Computed values

Experimentally, unstrained GaP (F-43m) has an electron mass of 0.254 m_e. At the r²SCAN+D4 level, hexagonal GaP (+0.8% uniaxial strain along [11-20]) (remark: doubtful) shows a conduction-band effective mass of 0.32 m_0.
According to PBE, InGaAlN3 (P3m1) (+0.75% biaxial strain in the (11-20) plane) has a lattice strain perpendicular to the (11-20) planes of -0.386 %.
At the LDA level, CoNiP2 (P4/mmm) shows a N(E) within ~0.2 eV of EF of 0.632 states/eV per atom and an average Fermi velocity of 3.962 10⁵ m/s.
At the PET-OMat-S (machine-learned potential) level, Ga3SbSeTe5 (Cm) (remark: without LO-TO splitting) shows a top zone-centre optical mode of 207 cm⁻¹.
In experiments on SnS (orthorhombic, distorted NaCl), the band gap is 1.09 eV (300 K, direct). At the PW91 level, rock salt SnS (Fm-3m) shows a calculated band-gap energy of 0.00 eV.
According to PBEsol, Ga2NAs (P-4m2) has a lowest zone-centre optic mode frequency (negative when imaginary) of 103.2 cm⁻¹.
According to PBEsol, LaCoAs3 (C2/m) has a ρ of 6.018 g/cc, an average nearest-neighbor distance of 2.418 angstrom, a unit cell dimension a of 9.748 angstrom, a unit-cell edge length b of 4.770 angstrom, a c of 10.04 angstrom and a lattice angle β of the conventional cell of 92.48 degrees.
At the GW (G0W0 from PBE) level, Al3InP4 (P-43m) shows a calculated smallest direct gap of 2.295 eV.
At the PBE level, HfAuTeSe (R3m) (at 8 GPa) shows a N(E) within ~0.2 eV of EF of 0.555 states/eV per atom and an average Fermi velocity of 5.026 10⁵ m/s.
At the PBE level, ordered W0.5Mo0.5N (P3m1) (-0.75% biaxial strain in the (0001) plane) shows a calculated band-gap energy of 0.00 eV.
According to MACE-MPA-0 (machine-learned potential), LaScB2S6 (R-3) has a V/N of 22.0 Å^3/atom.
According to optB88-vdW, TaW3S8 (P-6m2) has a V/N of 18.8 Å^3/atom.
At the PBEsol level, RbMgHBr2 (Pmmm) (remark: without LO-TO splitting) shows a top zone-centre optical mode of 1266 cm⁻¹.
According to PBE+U, Sr4HfMn3O12 (Cmmm) has a heat of formation of -2.79 eV per atom.
At the PBE+D3 level, Na5AuO2S (P4/mmm) (-2.4% biaxial strain in the (001) plane, other dimensions held) shows a calculated band-gap energy of 2.07 eV.
According to r²SCAN+rVV10, TiVS4 (P-3m1) (on the lattice of TiSnS4) has a highest spin magnetic moment among all atomic sites of 1.341 μB.